First-principles data

Formula, System, Theory, Remark, Result
aqueous-phase scission of the silicon–oxygen bond in Si(OH)3-OSi(OH)3 (a molecular model for SiO2) by HCl, "explicit solvation by 3 extra waters, 1 molar etchant in preassociated form, associative channel", ωB97M-V/SMD//B3LYP-D4, this method missed its lab check, electronic energy of the reactant complex relative to the separated reactants -68.5 kJ/mol; electronic energy of the first transition state relative to the separated reactants (Si-Cl forms and 2 H transfers) 0.2 kJ/mol; electronic energy of the intermediate relative to the separated reactants (adduct) -1.8 kJ/mol; electronic energy of the second transition state relative to the separated reactants (Si-O breaks) 14.3 kJ/mol; electronic energy of the product complex relative to the separated reactants -16.2 kJ/mol
the aqueous cleavage of the Si-O bond of SiF3-OSi(OH)3 (a cluster model of SiO2) by water (helped by ethylenediamine), "3 further explicit waters, etchant at 1 mol/L, associative path", ωB97M-V/SMD//B3LYP-D4, this method missed its lab check, electronic energy of the reactant complex relative to the separated reactants -78.4 kJ/mol; electronic energy of the first transition state relative to the separated reactants (Si-O forms) -67.6 kJ/mol; electronic energy of the first intermediate relative to the separated reactants (adduct) -88.5 kJ/mol; electronic energy of the second transition state relative to the separated reactants (2 H transfers) -72.8 kJ/mol; electronic energy of the second intermediate relative to the separated reactants (adduct) -149.9 kJ/mol; electronic energy of the third transition state relative to the separated reactants (Si-O forms and H transfer) -106.6 kJ/mol
aqueous-phase Si–H scission of Si(OH)2F-H by the OH⁻ ion, "extra explicit waters: 3, etchant: 1 M, mechanism: associative", ωB97M-V/SMD//B3LYP-D4, this method missed its lab check, electronic energy of the reactant complex relative to the separated reactants -97.4 kJ/mol; electronic energy of the first transition state relative to the separated reactants (Si-O forms) -42.1 kJ/mol; electronic energy of the first intermediate relative to the separated reactants (adduct) -101.5 kJ/mol; electronic energy of the second transition state relative to the separated reactants (Si-H breaks) -41.6 kJ/mol; electronic energy of the second intermediate relative to the separated reactants (with the bond broken and a new group on the center) -61.2 kJ/mol; electronic energy of the third transition state relative to the separated reactants (H transfer) -58.7 kJ/mol
aqueous cleavage of the Si-O bond of Si(CH(CH3)2)(OH)2-OSiH3 (a cluster model of a low-k film or a silane's monolayer) by OH⁻, "extra explicit waters: 3, etchant: 1 M, mechanism: associative", ωB97M-V/SMD//B3LYP-D4, this method missed its lab check, electronic energy of the reactant complex relative to the separated reactants -87.1 kJ/mol; electronic energy of the first transition state relative to the separated reactants (Si-O forms) -32.0 kJ/mol; electronic energy of the intermediate relative to the separated reactants (adduct) -55.3 kJ/mol; electronic energy of the second transition state relative to the separated reactants (Si-O breaks) -44.4 kJ/mol; electronic energy of the product complex relative to the separated reactants -79.8 kJ/mol
reaction in water of the HF2⁻ anion with the silicon nitride model compound Si(NH2)2(OH)-NH2 to break the Si–N bond, "extra explicit waters: 3, etchant: 1 M, mechanism: associative", ωB97M-V/SMD//B3LYP-D4, this method missed its lab check, electronic energy of the reactant complex relative to the separated reactants -61.4 kJ/mol; electronic energy of the first transition state relative to the separated reactants (Si-F forms) -35.9 kJ/mol; electronic energy of the first intermediate relative to the separated reactants (adduct) -110.9 kJ/mol; electronic energy of the second intermediate relative to the separated reactants (adduct) -112.0 kJ/mol; electronic energy of the second transition state relative to the separated reactants (Si-N breaks) -85.4 kJ/mol; electronic energy of the product complex relative to the separated reactants -105.2 kJ/mol
the aqueous cleavage of the Al-N bond of Al(OH)2(H2O)-NHAl(OH)2(H2O) (a cluster model of AlN) by water, "3 further explicit waters, in pure water, hydrolysis", ωB97M-V/SMD//B3LYP-D4, "this method missed its lab check; includes the metal's uptake of water; the metal may hold too few waters; forms with a further bridge, which can be much lower, were left out", electronic energy of the reactant complex relative to the separated reactants -77.1 kJ/mol; electronic energy of the transition state relative to the separated reactants (Al-N breaks) -13.0 kJ/mol; electronic energy of the product complex relative to the separated reactants -105.9 kJ/mol
"aqueous GeH(OH)2-SiH3 + HF2⁻ reaction (Ge–Si cleavage, SiGe cluster model)", "explicit solvation by 3 extra waters, 1 molar etchant, direct channel, not via an adduct", ωB97M-V/SMD//B3LYP-D4, this method missed its lab check, "electronic energy of the reactant complex relative to the separated reactants -47.9 kJ/mol; electronic energy of the first transition state relative to the separated reactants (Ge-F forms, Ge-Si breaks and 2 H transfers) 81.6 kJ/mol; electronic energy of the intermediate relative to the separated reactants (with the bond broken and a new group on the center) 74.6 kJ/mol; electronic energy of the second transition state relative to the separated reactants (3 H transfers) 85.9 kJ/mol; electronic energy of the product complex relative to the separated reactants -94.8 kJ/mol"
"aqueous WO2(OH)-OWO2OH + OH⁻ reaction (W–O cleavage, WO3 cluster model)", "1 M etchant, +2 explicit H2O, hydrolytic cleavage", ωB97M-V/SMD//B3LYP-D4, "this method missed its lab check; includes the metal's uptake of water; the metal may hold too few waters; forms with a further bridge, which can be much lower, were left out", electronic energy of the reactant complex relative to the separated reactants -185.3 kJ/mol; electronic energy of the transition state relative to the separated reactants (W-O breaks) -163.3 kJ/mol; electronic energy of the product complex relative to the separated reactants -168.3 kJ/mol
"low-k OSG Si-O scission by HF with H3PO4 (aqueous, cluster model Si(OSiH3)2(CH3)-OSiH3)", "explicit solvation by 3 extra waters, 1 molar etchant in preassociated form, associative channel", ωB97M-V/SMD//B3LYP-D4, this method missed its lab check, electronic energy of the reactant complex relative to the separated reactants -37.0 kJ/mol; electronic energy of the first transition state relative to the separated reactants (Si-F forms and H transfer) 3.7 kJ/mol; electronic energy of the first intermediate relative to the separated reactants (adduct) -5.3 kJ/mol; electronic energy of the second transition state relative to the separated reactants (2 H transfers) -0.9 kJ/mol; electronic energy of the second intermediate relative to the separated reactants (adduct) -22.4 kJ/mol; electronic energy of the third transition state relative to the separated reactants (Si-O breaks) -22.1 kJ/mol
the aqueous cleavage of the Si-N bond of SiF3-NHSiH3 (a cluster model of silicon nitride) by HF with H3O⁺, "3 further explicit waters, etchant at 1 mol/L, its parts already together, associative path", ωB97M-V/SMD//B3LYP-D4, this method missed its lab check, electronic energy of the reactant complex relative to the separated reactants -27.0 kJ/mol; electronic energy of the first intermediate relative to the separated reactants (adduct) -60.8 kJ/mol; electronic energy of the second transition state relative to the separated reactants (H transfer) -57.8 kJ/mol; electronic energy of the second intermediate relative to the separated reactants (adduct) -94.6 kJ/mol
the aqueous cleavage of the Sn-O bond of Sn(OH)3-OSi(OH)3 (a cluster model of a silicate of Sn) by OH⁻, "3 further explicit waters, etchant at 1 mol/L, hydrolysis", ωB97M-V/SMD//B3LYP-D4, "this method missed its lab check; includes the metal's uptake of water; the metal may hold too few waters; forms with a further bridge, which can be much lower, were left out", electronic energy of the reactant complex relative to the separated reactants -190.0 kJ/mol; electronic energy of the product complex relative to the separated reactants -168.9 kJ/mol
aqueous-phase scission of the silicon–nitrogen bond in Si(CH3)(NH2)2-NHSiH3 (a molecular model for SiCN) by H3PO4, "extra explicit waters: 3, etchant: 1 M, mechanism: associative", ωB97M-V/SMD//B3LYP-D4, this method missed its lab check, electronic energy of the reactant complex relative to the separated reactants -91.3 kJ/mol; electronic energy of the first transition state relative to the separated reactants (Si-O forms) -77.6 kJ/mol; electronic energy of the first intermediate relative to the separated reactants (adduct) -114.5 kJ/mol; electronic energy of the second transition state relative to the separated reactants (2 H transfers) -90.8 kJ/mol; electronic energy of the second intermediate relative to the separated reactants (adduct) -150.6 kJ/mol; electronic energy of the third transition state relative to the separated reactants (2 H transfers) -85.3 kJ/mol
reaction of the SiO2 model cluster Si(OSiH3)(OH)2-OSiH3 with two molecules of HF in water that breaks the Si–O bond, "explicit solvation by 3 extra waters, 1 molar etchant in preassociated form, associative channel", ωB97M-V/SMD//B3LYP-D4, this method missed its lab check, electronic energy of the reactant complex relative to the separated reactants -36.8 kJ/mol; electronic energy of the first transition state relative to the separated reactants (Si-F forms and H transfer) -18.9 kJ/mol; electronic energy of the first intermediate relative to the separated reactants (adduct) -35.1 kJ/mol; electronic energy of the second transition state relative to the separated reactants (H transfer) -31.9 kJ/mol; electronic energy of the second intermediate relative to the separated reactants (adduct) -34.6 kJ/mol; electronic energy of the third transition state relative to the separated reactants (Si-O breaks) -30.1 kJ/mol
acid hydrolysis of the Si–O bond in the low-k organosilicate cluster model Si(OSiH3)(CH3)2-OSiH3 by aqueous H3O⁺, "extra explicit waters: 3, etchant: 1 M, mechanism: associative", ωB97M-V/SMD//B3LYP-D4, "this method missed its lab check; probably too high, as the hydronium must stay beside the bond", electronic energy of the reactant complex relative to the separated reactants -34.0 kJ/mol; electronic energy of the first transition state relative to the separated reactants (Si-O forms and H transfer) 29.0 kJ/mol; electronic energy of the intermediate relative to the separated reactants (adduct) 19.5 kJ/mol; electronic energy of the second transition state relative to the separated reactants (Si-O breaks) 21.0 kJ/mol; electronic energy of the product complex relative to the separated reactants -14.1 kJ/mol
the aqueous oxidation of the Si-Si bond of Si(OSiH3)3-SiH3 (a cluster model of silicon under its native oxide) by HO2⁻, "3 further explicit waters, etchant at 1 mol/L, multistep oxidation", ωB97M-V/SMD//B3LYP-D4, this method missed its lab check, "electronic energy of the reactant complex relative to the separated reactants -31.1 kJ/mol; electronic energy of the intermediate relative to the separated reactants (adduct) -81.9 kJ/mol; electronic energy of the second transition state relative to the separated reactants (Si-O forms, Si-Si breaks, O-O breaks and H transfer) -45.4 kJ/mol; electronic energy of the product complex relative to the separated reactants -620.3 kJ/mol"
aqueous cleavage of the Si-N bond of Si(NH2)2F-NHSiH3 (a cluster model of silicon nitride) by H2O2 (keeping its O-O bond), "extra explicit waters: 3, etchant: 1 M, mechanism: associative", ωB97M-V/SMD//B3LYP-D4, this method missed its lab check, electronic energy of the reactant complex relative to the separated reactants -39.5 kJ/mol; electronic energy of the first transition state relative to the separated reactants (Si-O forms) -20.7 kJ/mol; electronic energy of the first intermediate relative to the separated reactants (adduct) -37.4 kJ/mol; electronic energy of the second intermediate relative to the separated reactants (adduct) -17.5 kJ/mol; electronic energy of the third transition state relative to the separated reactants (2 H transfers) -16.0 kJ/mol; electronic energy of the third intermediate relative to the separated reactants (adduct) -95.9 kJ/mol